Calculated properties

crystal & system & functional & remark & result \\
\hline
bare Cu(111) surface & reaction Hf(OiPr)4 → C12H27HfO4* + H* (by C-H scission; Hf(OiPr)4 = tetraisopropoxohafnium) at a full inhibitor layer of butanethiol (bound by BuSH → C4H9S* + ½ H2; 6.1 per nm²), A = 1.48 nm², P = 10 Pa & transition-state theory on rev-vdW-DF2//r²SCAN+rVV10 & not checked against measurements; a surface atom is drawn up, over an unknown barrier; from a constrained structure, not a true saddle; the final products' energy is unknown; with estimated vibrations & log10 of the net rate per site in s⁻¹, ignoring competing reactions (150 °C) -38.0; log10 of the net rate per site in s⁻¹, ignoring competing reactions (250 °C) -31.5; log10 of the net rate per site in s⁻¹, ignoring competing reactions (350 °C) -27.0 \\
bare Ru(0001) & reaction [C12H28NSi]* + Ru(EtCp)2 → EtCp* + [C12H28NSi]Ru(EtCp)* (Ru(EtCp)2 = bis(ethylcyclopentadienyl)ruthenium) at a full inhibitor layer of (dimethylamino)dimethyl(octyl)silane (bound by SiMe2(nOct)(NMe2) → SiC12H28N* + ½ H2; 1.9 per nm²), less one molecule per cell,, 1.57 nm² cell & r²SCAN+rVV10 & not checked against measurements; a structure isn't fully relaxed; from a constrained structure, not a true saddle; the reference layer relaxed to a lower form & transition-state energy (relative to the separated reactants) 3.10 eV; activation barrier (from the adsorbed state) 4.35 eV \\
(0001) face of beta-Si3N4 carrying 6.0 silicon-hydrogen bonds and 6.0 NH groups per square nanometre & reaction Si-H* + Ru(EtCp)2 → Si-Ru(EtCp)* + EtCpH (Ru(EtCp)2 = bis(ethylcyclopentadienyl)ruthenium), A = 1.50 nm², P = 10 Pa & transition-state theory on rev-vdW-DF2//r²SCAN+rVV10 & this method missed its lab check on sticking probabilities & log10 of the net rate per site in s⁻¹, ignoring competing reactions (150 °C) -23.8; log10 of the net rate per site in s⁻¹, ignoring competing reactions (250 °C) -19.5; log10 of the net rate per site in s⁻¹, ignoring competing reactions (350 °C) -16.5; log10 of the net rate per site in s⁻¹, ignoring competing reactions (450 °C) -14.3 \\
bare cubic TaN(100), distorted & reaction MoOF4 → MoF4* + O*, 1.54 nm² cell, gas at 10 Pa & transition-state theory on optB88-vdW//r²SCAN+rVV10 & r2SCAN+rVV10 missed its lab check on sticking probabilities; a lower path may exist; a structure isn't fully relaxed; its electronic state is in doubt; other bonds change too; the ideal slab's distortion is peculiar to this cell & log10 of the reverse rate constant in s⁻¹ (250 °C) -4.6 \\
wurtzite CoO(0001) with 5.7 bridging OH per nm² (a model of cobalt's native oxide) & reaction O-H* + Hf(NMe2)4 → O-Hf(NMe2)3* + HNMe2 (Hf(NMe2)4 = tetrakis(dimethylamido)hafnium) at a full inhibitor layer of bis(dimethylamino)dimethylsilane (bound by SiMe2(NMe2)2 + H* → SiC4H12N* + C2H7N; 2.8 per nm²), less one molecule per cell,, 1.40 nm² cell, gas at 10 Pa & transition-state theory on r²SCAN+rVV10 & not checked against measurements; from a constrained structure, not a true saddle; with estimated vibrations & log10 of the net rate per site in s⁻¹, ignoring competing reactions (150 °C) -1.3; log10 of the net rate per site in s⁻¹, ignoring competing reactions (250 °C) -2.1; log10 of the net rate per site in s⁻¹, ignoring competing reactions (350 °C) -2.6 \\
amorphous TiO2 with 4.1 OH/nm² after O-H* + Ru(cymene)(chd) → O-Ru(cymene)(chd·H)* & reaction Ru(cymene)(chd·H)* + H2 → Ru(chd·H)(H2)* + cymene (with the co-reactant's H-H bond parted), 1.46 nm² supercell & r²SCAN+rVV10 & not checked against measurements; a lower path may exist; an approximate top, which may be no true saddle; one patch of a glass that a learned potential made & activation barrier (from the adsorbed state) 1.68 eV; transition-state energy (relative to the separated reactants) 1.59 eV \\
bare W(110) surface & reaction Hf(NMe2)4 → Hf(NMe2)3* + NMe2* (Hf(NMe2)4 = tetrakis(dimethylamido)hafnium) at a full inhibitor layer of CF3C2H4SH (bound by CF3C2H4SH → C3H4SF3* + ½ H2; 6.1 per nm²), less one molecule per cell,, A = 1.48 nm², P = 10 Pa & transition-state theory on r²SCAN+rVV10 & not checked against measurements; a surface atom is drawn up, over an unknown barrier; from a constrained structure, not a true saddle; the reference layer relaxed to a lower form; with estimated vibrations & log10 of the prefactor of the reaction from the adsorbed state in s⁻¹ (250 °C) 8.2; log10 of the rate constant of the reaction from the adsorbed state in s⁻¹ (250 °C) -38.7 \\
methylated amorphous SiO2 (a model of SiOCH), with 2.8 Si-CH3 and 1.4 OH per nm², carrying the product of O-H* + Ru(EtCp)(NC4H4) → O-Ru(EtCp)* + pyrrole & reaction Ru(EtCp)* + H2 → RuH* + EtCpH, A = 1.45 nm², P = 10 Pa & transition-state theory on r²SCAN+rVV10 & not checked against measurements; from a constrained structure, not a true saddle; one patch of a glass that a learned potential made; the reference surface relaxed to a lower form; the slab may have a lower form; with estimated vibrations & log10 of the reaction probability per collision (250 °C) -27.4 \\
amorphous Al2O3 with 7.2 OH per nm² & reaction Si3H8 → SiH(SiH3)2* + H* (with one of the surface's OH pulled off it and onto the Si in the product's settled form, so that the unit has no bond to the surface), 1.11 nm² cell & rev-vdW-DF2//r²SCAN+rVV10 & r2SCAN+rVV10 missed its lab check on barriers; a higher saddle may lie on the way; includes a surface proton's move; one patch of a glass that a learned potential made; the slab has a lower form & activation barrier (from the adsorbed state) 1.45 eV \\
a-HfO2 with a surface OH coverage of 6.7 per nm² & reaction OctSH → C8H17S* + H* (by S-H scission; OctSH = 1-octanethiol), A = 2.39 nm², P = 10 Pa & transition-state theory on rev-vdW-DF2//r²SCAN+rVV10 & this method missed its lab check on sticking probabilities; one patch of a glass that a learned potential made; the product can fall back, so it assumes a further step that takes 1 s; the product is barely a minimum; with estimated vibrations & log10 of the net rate per site in s⁻¹, ignoring competing reactions (150 °C) -5.9; log10 of the net rate per site in s⁻¹, ignoring competing reactions (250 °C) -7.9; log10 of the net rate per site in s⁻¹, ignoring competing reactions (350 °C) -9.2; log10 of the net rate per site in s⁻¹, ignoring competing reactions (450 °C) -10.2 \\
TiN(111), with a full layer of F in the places of the next N versus methylated amorphous SiO2 (a model of SiOCH), with 2.8 Si-CH3 and 1.4 OH per nm² & initial uptake of tricarbonyl(2,3-dimethylbutadiene)ruthenium with no inhibitor, precursor supplied at 10 Pa & transition-state theory on r²SCAN+rVV10 (no better than guessing on published processes) & this method missed its lab check on sticking probabilities; first steps on ideal surfaces, not a film's selectivity; one patch of a glass that a learned potential made; the limits are for a further step that takes 1 s or no time; the slab may have a lower form; this approach missed its lab check on selectivity; uptake on F-covered TiN may be too high; uptake on SiOCH may be too low & lower limit of log10 of the uptake rate on F-covered TiN over that on SiOCH (250 °C) -4.2; lower limit of log10 of the uptake rate on F-covered TiN over that on SiOCH (350 °C) -3.1; upper limit of log10 of the uptake rate on F-covered TiN over that on SiOCH (250 °C) -2.5; upper limit of log10 of the uptake rate on F-covered TiN over that on SiOCH (350 °C) -0.5 \\
pristine (100) surface of TiN & tricarbonyl(trimethylenemethane)ruthenium adsorbed on a full inhibitor layer of diethyl sulfide (bound by Et2S → C2H5S* + C2H5*; 2.2 per nm²), 1.78 nm² supercell & transition-state theory on r²SCAN+rVV10 & not checked against measurements; with estimated vibrations & Arrhenius activation energy of molecular desorption (250 °C) 0.93 eV; log10 of the prefactor of molecular desorption in s⁻¹ (250 °C) 19.3; log10 of the rate constant of molecular desorption in s⁻¹ (150 °C) 8.3; log10 of the rate constant of molecular desorption in s⁻¹ (250 °C) 10.4; log10 of the rate constant of molecular desorption in s⁻¹ (350 °C) 11.8 \\
amorphous Ta2O5 with 4.7 OH per nm², carrying the product of O-H* + MoO2(acac)2 → O-MoO2(acac)* + Hacac & reaction MoO2(acac)* + H2 → MoHO(OH)(acac)*, 1.27 nm² cell, gas at 10 Pa & transition-state theory on rev-vdW-DF2//r²SCAN+rVV10 & not checked against measurements; one patch of a glass that a learned potential made; the precursor's own reaction is doubtful; the product can fall back, so it assumes a further step that takes 1 s; the reference surface relaxed to a lower form; the slab has a lower form; with estimated vibrations & log10 of the net rate per site in s⁻¹, ignoring competing reactions (150 °C) -21.4; log10 of the net rate per site in s⁻¹, ignoring competing reactions (250 °C) -19.4; log10 of the net rate per site in s⁻¹, ignoring competing reactions (350 °C) -18.1; log10 of the net rate per site in s⁻¹, ignoring competing reactions (450 °C) -17.2 \\
bare Co(0001) & reaction C5H7O2* + H2O → Hacac + OH* at a full inhibitor layer of acetylacetone (enol) (bound by Hacac → C5H7O2* + ½ H2; 2.7 per nm²), 1.47 nm² cell & r²SCAN+rVV10 & - & lower bound on the transition state's imaginary frequency 860 cm-1; zero-point correction to the transition-state energy (relative to the separated reactants) -0.03 eV \\
OH-terminated hexagonal La2O3(0001) at a coverage of 10.0 OH nm⁻² & reaction O-H* + HfCp(NMe2)3 → O-Hf(C5H5)(NMe2)2* + HNMe2 (HfCp(NMe2)3 = (cyclopentadienyl)tris(dimethylamido)hafnium), A = 1.20 nm², P = 10 Pa & transition-state theory on r²SCAN+rVV10 & this method missed its lab check on sticking probabilities; the slab has a lower form; the surface has many forms, and lower ones may exist & log10 of the reverse rate constant in s⁻¹ (250 °C) 5.4; log10 of the reaction probability per collision (250 °C) 0.0 \\
AlN(0001), with NH2 on three in four of the top Al atoms and NH3 on the rest, carrying the product of Ru(dmbd)(CO)3 → Ru(dmbd)(CO)2* + CO & H2 adsorbed, 1.00 nm² supercell & ωB97M-V//r²SCAN+rVV10 & not checked against measurements; the polar slab has an unscreened field; the precursor's own reaction is doubtful & molecular adsorption energy (negative if bound) -0.09 eV \\
amorphous WO3 with 4.1 OH per nm² (a model of tungsten's native oxide), carrying the product of O-H* + Ru(EtCp)(dmpd) → O-Ru(EtCp)* + Hdmpd & reaction Ru(EtCp)* + H2 → RuH(EtCp)* + H* (with that H on an atom that held the fragment), 1.46 nm² supercell & r²SCAN+rVV10 & one patch of a glass that a learned potential made; the precursor's own reaction is doubtful; the reference surface relaxed to a lower form & Bader charge of the reacting O atom at the transition state -1.12 e; Bader charge of the reacting Ru atom at the transition state 0.82 e \\
Si(100)-(2×1), with one NH2 and one H on each dimer, and every NH2 on the same side of the row & reaction Ru(tmm)(CO)3 → Ru(tmm)(CO)2* + CO (Ru(tmm)(CO)3 = tricarbonyl(trimethylenemethane)ruthenium) at a full inhibitor layer of butanethiol (bound by BuSH + NH2* → C4H9S* + NH3; 3.4 per nm²), less one molecule per cell,, 1.18 nm² cell & optB88-vdW//r²SCAN+rVV10 & not checked against measurements; an unconfirmed saddle & transition-state energy (relative to the separated reactants) 0.96 eV; activation barrier (from the adsorbed state) 1.78 eV; shift of the transition-state energy by the inhibitor (inhibited less uninhibited surface, each at its best site) -0.03 eV \\
4H-SiC(0001), with one H on each top Si atom & reaction Si-H* + Hf(NEtMe)4 → Si-Hf(NEtMe)3* + HNEtMe (Hf(NEtMe)4 = tetrakis(ethylmethylamido)hafnium), 1.56 nm² cell & ωB97M-V//r²SCAN+rVV10 & not checked against measurements; on the hexagonally stacked one of this polytype's two terraces & reaction energy (from the separated reactants to the adsorbed products) -0.04 eV; reaction energy (from the separated reactants to the separated products) 0.48 eV; reaction energy (from the separated reactants to the separated products, with the surface annealed) 0.12 eV; desorption energy of the gaseous product 0.53 eV \\
Si(100)-(2×1), with one NH2 and one H on each dimer, and every NH2 on the same side of the row versus amorphous SiO2 with 4.1 OH per nm² & initial uptake of tetrakis(ethylmethylamido)hafnium with no inhibitor, precursor supplied at 10 Pa & transition-state theory on ωB97M-V//r²SCAN+rVV10 (no better than guessing on published processes) & r2SCAN+rVV10 missed its lab check on sticking probabilities; first steps on ideal surfaces, not a film's selectivity; one patch of a glass that a learned potential made; the slab has a lower form; this approach missed its lab check on selectivity; uptake on SiO2 may be too high & log10 of the uptake rate on nitrided Si over that on SiO2 (150 °C) -0.7; log10 of the uptake rate on nitrided Si over that on SiO2 (250 °C) -2.2; log10 of the uptake rate on nitrided Si over that on SiO2 (350 °C) -3.3 \\
clean C54-TiSi2(001) surface & reaction MoCl5 → MoCl4* + Cl* at a full inhibitor layer of ethanol (bound by EtOH → C2H5O* + H*; 5.1 per nm²), 1.57 nm² supercell & r²SCAN+rVV10 & the inhibitors move aside, over an unknown barrier; the slab has a lower form & reacting Mo-Cl distance at the transition state 2.96 Å; reacting Mo-Si distance at the transition state 2.65 Å; reacting Cl-Ti distance at the transition state 2.36 Å \\
Si0.5Ge0.5(100)-(2×1), with one H on each dimer atom & reaction Si-H* + Hf(NMe2)4 → Si-NMe2* + HfH(NMe2)3 (Hf(NMe2)4 = tetrakis(dimethylamido)hafnium), 1.22 nm² cell & rev-vdW-DF2//r²SCAN+rVV10 & not checked against measurements; one random arrangement of the alloy & reaction energy (from the separated reactants to the adsorbed products) -0.07 eV; desorption energy of the gaseous product 0.44 eV \\
bare Mo(110) surface & reaction [C5H7O2]* + MoF6 → F* + [C5H7O2]MoF5* at a full inhibitor layer of acetylacetone (enol) (bound by Hacac → C5H7O2* + ½ H2; 3.3 per nm²), 1.54 nm² supercell & r²SCAN+rVV10 & not checked against measurements; the adsorbed precursor is ionized, so this holds only at about one per cell & activation barrier (from the adsorbed state) 2.70 eV \\
clean TiN(100) slab versus an a-Si3N4 slab with mixed termination (4.3 NH2 + 4.3 NH per nm²) & initial uptake of SiH3(NSi2H6) with no inhibitor, precursor supplied at 10 Pa & transition-state theory on optB88-vdW//r²SCAN+rVV10 (no better than guessing on published processes) & r2SCAN+rVV10 missed its lab check on sticking probabilities; first steps on ideal surfaces, not a film's selectivity; one patch of a glass that a learned potential made; the limits are for a further step that takes 1 s or no time; the slab has a lower form; this approach missed its lab check on selectivity; uptake on Si3N4 may be too low; uptake on TiN(100) may be too high & lower limit of log10 of the uptake rate on TiN(100) over that on Si3N4 (250 °C) 5.8; lower limit of log10 of the uptake rate on TiN(100) over that on Si3N4 (350 °C) 4.6 \\